Simulation summary

2H-AlN, (O_N–Ge_Al) defect complex, charge -1, spin 1/2, about C1 symmetry, nucleus: Al with 4 N at 1.87 to 1.90 Å, 5.04 Å from the atom with the most spin by r²SCAN on HSE06 geometries (remark: this charge is never the stable one) → quadrupole coupling eQVzz/h of ²⁷Al 2.62 MHz, net spin on the atom (in its Voronoi cell) 0.006 electrons